Calculated properties

Q: What does r²SCAN give for VCrAs2 in Pmc21?
A: The density is 6.41 g/cm3, the E_compound − E_competing phases is -2 meV atom⁻¹, the cohesive energy of the solid is 4.01 eV per atom and the density of states at the Fermi level is 0.11 per eV per atom.

Task: estimate the GGA-PBEsol result for BaCuBi in P63/mmc.
Answer: density 7.65 g/cm3, E_compound − E_competing phases 65 meV atom⁻¹ and density of states at the Fermi level 0.09 per eV per atom

Q: What does r²SCAN give for AgMg2GaTe4 in I-42m?
A: The density is 4.75 g/cm3, the E_compound − E_competing phases is 13 meV atom⁻¹ and the cohesive energy of the solid is 2.96 eV per atom.

Task: estimate the r²SCAN+rVV10 result for Sc₅BSe₄ in R3̄m.
Answer: density 4.76 g/cm3, E_compound − E_competing phases 133 meV atom⁻¹, cohesive energy of the solid 5.36 eV per atom and density of states at the Fermi level 0.52 per eV per atom

Q: What does r²SCAN give for Fe3Al8 in C2/c?
A: The density is 4.27 g/cm3, the E_compound − E_competing phases is 10 meV atom⁻¹, the cohesive energy of the solid is 4.11 eV per atom and the density of states at the Fermi level is 0.25 per eV per atom.

Q: What does r²SCAN+U give for Ni₃BiLi₂O₈ in P4₃32?
A: The density is 5.95 g/cm3 and the E_compound − E_competing phases is 31 meV atom⁻¹.

Task: estimate the optB86b-vdW result for PbSe₂ in P3̄m1.
Answer: density 7.68 g/cm3, E_compound − E_competing phases 244 meV atom⁻¹ and density of states at the Fermi level 0.72 per eV per atom

Q: What does r²SCAN give for scheelite-type NaTcO4 in I41/a?
A: The density is 3.76 g/cm3, the E_compound − E_competing phases is -142 meV atom⁻¹ and the cohesive energy of the solid is 4.88 eV per atom.

Q: What does r²SCAN give for ErNaP₂S₆ in P1̄?
A: The density is 3.30 g/cm3 and the E_compound − E_competing phases is -30 meV atom⁻¹.

Task: estimate the r²SCAN+rVV10 result for In₄Hg₃S in R3̄m.
Answer: density 9.27 g/cm3, E_compound − E_competing phases 11 meV atom⁻¹, cohesive energy of the solid 2.17 eV per atom and density of states at the Fermi level 0.26 per eV per atom

Task: estimate the revTPSS result for Al₂Mn₃B₂ in Cmmm.
Answer: density 5.76 g/cm3 and density of states at the Fermi level 0.42 per eV per atom

Q: What does r²SCAN+U give for V₂PdO₆ in P1̄?
A: The density is 4.07 g/cm3 and the E_compound − E_competing phases is 9 meV atom⁻¹.

Q: What does r²SCAN give for stannite SnCdCu₂S₄ in I4̄2m?
A: The density is 4.77 g/cm3, the E_compound − E_competing phases is 6 meV atom⁻¹ and the cohesive energy of the solid is 3.52 eV per atom.
Experimentally, SnCdCu2S4 (I-42m) has a density of 4.75 g/cm³ (tetragonal).

Task: estimate the r²SCAN+rVV10 result for In₃Te₂Se₂ in C2/m.
Answer: density 6.47 g/cm3, E_compound − E_competing phases 34 meV atom⁻¹, cohesive energy of the solid 3.14 eV per atom and density of states at the Fermi level 0.20 per eV per atom

Q: What does r²SCAN+rVV10 give for Ga₂CaS₄ in Cccm?
A: The density is 3.36 g/cm3, the E_compound − E_competing phases is 18 meV atom⁻¹ and the cohesive energy of the solid is 4.25 eV per atom.

Task: estimate the r²SCAN result for Al₁₂Mo in Im3̄.
Answer: density 3.26 g/cm3, E_compound − E_competing phases 15 meV atom⁻¹, cohesive energy of the solid 3.86 eV per atom and density of states at the Fermi level 0.27 per eV per atom
Experimentally, it has a density of 3.28 g/cm³ (pycnometric).

Task: estimate the r²SCAN result for PbNaF₃ in Pnma.
Answer: density 6.36 g/cm3, E_compound − E_competing phases 19 meV atom⁻¹ and cohesive energy of the solid 4.00 eV per atom

Task: estimate the r²SCAN result for Ag6CuF12 in R-3.
Answer: density 5.79 g/cm3, E_compound − E_competing phases 10 meV atom⁻¹, cohesive energy of the solid 3.03 eV per atom and density of states at the Fermi level 0.35 per eV per atom

Q: What does r²SCAN+rVV10 give for Hg₂TeSe in P4̄m2?
A: The density is 7.93 g/cm3, the E_compound − E_competing phases is 24 meV atom⁻¹, the cohesive energy of the solid is 1.86 eV per atom and the density of states at the Fermi level is 0.01 per eV per atom.

Task: estimate the r²SCAN result for Al₂Zn₂S₅ in P2₁.
Answer: density 3.06 g/cm3, E_compound − E_competing phases 15 meV atom⁻¹ and cohesive energy of the solid 3.91 eV per atom

Task: estimate the r²SCAN result for V₂Mg₄O₉ in P3̄c1.
Answer: density 3.83 g/cm3, E_compound − E_competing phases 70 meV atom⁻¹ and cohesive energy of the solid 5.57 eV per atom

Task: estimate the r²SCAN+rVV10 result for CaH₄P₂O₈ in P1̄.
Answer: density 2.66 g/cm3, E_compound − E_competing phases -8 meV atom⁻¹ and cohesive energy of the solid 4.88 eV per atom
Experiment gives CaH4P2O8 (P-1) a density of 2.58 g/cm³ (triclinic).

Task: estimate the optB86b-vdW result for In₂CaF₈ in C2/m.
Answer: density 4.35 g/cm3 and E_compound − E_competing phases 32 meV atom⁻¹

Q: What does r²SCAN give for Co₅Dy₂B₄ in Fmmm?
A: The density is 9.01 g/cm3, the E_compound − E_competing phases is 17 meV atom⁻¹ and the density of states at the Fermi level is 0.30 per eV per atom.

Task: estimate the r²SCAN result for MoSr₃O₆ in Cmc2₁.
Answer: density 4.15 g/cm3, E_compound − E_competing phases 122 meV atom⁻¹ and cohesive energy of the solid 5.56 eV per atom

Task: estimate the r²SCAN result for FeSiB in Cmcm.
Answer: density 5.26 g/cm3, E_compound − E_competing phases 291 meV atom⁻¹, cohesive energy of the solid 5.11 eV per atom and density of states at the Fermi level 0.33 per eV per atom

Task: estimate the r²SCAN+rVV10 result for Sn₂Cd₂AsP₃ in C2.
Answer: density 5.06 g/cm3, E_compound − E_competing phases 2 meV atom⁻¹ and cohesive energy of the solid 3.08 eV per atom

Q: What does r²SCAN give for MoAl₆O₁₂ in R3̄?
A: The density is 4.36 g/cm3, the E_compound − E_competing phases is 156 meV atom⁻¹ and the cohesive energy of the solid is 6.13 eV per atom.

Task: estimate the r²SCAN result for CuLaBaS₃ in Pnma.
Answer: density 5.08 g/cm3, E_compound − E_competing phases -49 meV atom⁻¹ and cohesive energy of the solid 5.11 eV per atom

Q: What does r²SCAN+rVV10 give for Ca3AsN in Pnma?
A: The density is 3.29 g/cm3, the E_compound − E_competing phases is -139 meV atom⁻¹ and the cohesive energy of the solid is 4.23 eV per atom.

Task: estimate the r²SCAN+U result for Cu5V2O10 in P21/c.
Answer: density 4.88 g/cm3 and E_compound − E_competing phases 9 meV atom⁻¹
As measured, it has a density of 5 g/cm³ (stoiberite, synthetic, specific gravity).

Task: estimate the r²SCAN result for PtSi₂ in Pnnm.
Answer: density 8.70 g/cm3, E_compound − E_competing phases 42 meV atom⁻¹, cohesive energy of the solid 5.42 eV per atom and density of states at the Fermi level 0.33 per eV per atom